DFT (PBEsol) gives a (001) film of ZrO2 (thickness ≈ 8 Å) a theoretical bandgap energy of 3.8 eV.

evGW0@PBEsol gives ZnMg3S4 (space group Fmm2) a theoretical bandgap energy of 4.7 eV.

Experiment gives bulk Nb3B4 (Immm) a band gap of 0 eV (metallic, no gap). r2SCAN meta-GGA gives the (010) facet of Nb3B4 (space group Immm) (6.6 Å thin film) a theoretical bandgap energy of 0.0 eV.

HSE06 hybrid DFT predicts that the (100) facet of Hf2ZrCN2 (space group Immm) (9.7 Å thin film) has a theoretical bandgap energy of 0.0 eV.